Calculated properties

ωB97X-D3(BJ) run on gaseous VO(OEt)3⁺, doublet, cation of: triethoxooxovanadium finished: Hirshfeld charge on the V atom = 0.66 e, Hirshfeld charge on the lone O on the central V = -0.24 e, least positive Hirshfeld charge on one ethoxo ligand = 0.06 e, most positive Hirshfeld charge on one ethoxo ligand = 0.44 e, Hirshfeld spin population on the V atom = -0.03, Hirshfeld spin population on the lone O on the central V = 0.04
ωB97X-D3(BJ) run on gaseous VCp(OH)⁻, quintet, anion of: (cyclopentadienyl)(hydroxo)vanadium (remark: the ion is at best metastable) finished: Hirshfeld charge on the V atom = -0.19 e, Hirshfeld charge on the cyclopentadienyl ligand = -0.42 e, Hirshfeld charge on the hydroxo ligand = -0.39 e, Hirshfeld spin population on the V atom = 3.55, Hirshfeld spin population on the cyclopentadienyl ligand = 0.34, Hirshfeld spin population on the hydroxo ligand = 0.10
ωB97X-D3(BJ) run on gaseous VHEt3⁺, triplet, rearranged, cation of: triethylhydridovanadium finished: Hirshfeld charge on the V atom = 0.38 e, Hirshfeld spin population on the V atom = 1.94